Computed values

Formula; Case; Theory; Remark; Result
Si dangling bond (backed by three Si) with added NH2 near the interface of SiO2 on Si0.75Ge0.25(001) strained to Si; Si₀.₇₅Ge₀.₂₅ side of interface 2, d = 0.8 Å; r2SCAN; "one site in one model; the site was built around H, so may be tight; a lower structure may be missing; its depth differs with its charge; not checked against measurements"; "ΔE_rxn for passivation against N₂ and H₂ molecules at a mid-gap EF of Si₀.₇₅Ge₀.₂₅ (negative exothermic) -2.00 eV; NH₃-based passivation reaction energy with 1/2 H₂ by-product (negative if exothermic), Fermi energy at mid-gap of Si₀.₇₅Ge₀.₂₅ -1.01 eV"
an As dangling bond (backed by one As, one Ga and one In) with added NH2 near the interface of Al2O3 on As-terminated In0.5Ga0.5As(001); 0.9 Å into the In0.5Ga0.5As from interface 1, the upper As-terminated (001) face of In0.5Ga0.5As against Al2O3; HSE06; "one site in one model; the site was built around H, so may be tight; a lower structure may be missing; the passivant also bonds to other atoms; its depth differs with its charge; not checked against measurements"; "ΔE_rxn for passivation against N₂ and H₂ molecules at a mid-gap EF of In₀.₅Ga₀.₅As (negative exothermic) -1.24 eV; NH₃-based passivation reaction energy with 1/2 H₂ by-product (negative if exothermic), Fermi energy at mid-gap of In₀.₅Ga₀.₅As -0.13 eV"
O vacancy with added NH near the interface of Al2SiO5 on GaN(0001); a-Al₂SiO₅/GaN(0001) Ga-face, interface 1, 0.8 Å into the a-Al₂SiO₅; r2SCAN; "one site in one model; a lower structure may be missing; not checked against measurements"; "ΔE_rxn for passivation against N₂ and H₂ molecules at a mid-gap EF of GaN (negative exothermic) -0.78 eV; passivation reaction energy (negative if exothermic) from NH3, releasing H2 (Fermi level at mid-gap of GaN) 0.21 eV"
Si dangling bond (backed by two Si and one O) with added NH2 near the interface of La-doped HfO2/SiO2 on Si(001); interface 4 (lower Si(001) face in contact with SiO₂), 0.4 Å into the Si; r2SCAN; "one site in one model; the site was built around H, so may be tight; a lower structure may be missing; its depth differs with its charge; not checked against measurements"; "passivation energy relative to molecular N₂ and H₂, EF at Si mid-gap, negative when exothermic -2.89 eV; ΔE_rxn for passivation (NH₃ in, 1/2 H₂ out, EF at Si midgap, neg. = exothermic) -1.90 eV"